DFT (r2SCAN) predicts that Ba2SrNb2As4 in Pmn21 has a density of 5.44 g/cm³, a cohesive energy of 4.37 eV/atom and a states at Fermi level of 0.544 per eV per atom. r²SCAN+rVV10 predicts that monoclinic AuTaWTe5 in P2/m, no. 10 has a density of 9.36 g/cm³, an energy above competing phases of 36 meV/atom, a cohesive energy of 4.32 eV/atom and a states at Fermi level of 0.31 per eV per atom. DFT (r2SCAN) gives Ba3ZnTiN4 in P-1 (no spin) a density of 5.21 g/cm³ and a cohesive energy of 4.47 eV/atom. r²SCAN+rVV10 predicts that CoRhZrTe6 in P21/m has a density of 7.39 g/cm³, an energy above competing phases of 35 meV/atom, a cohesive energy of 4.08 eV/atom and a states at Fermi level of 0.25 per eV per atom.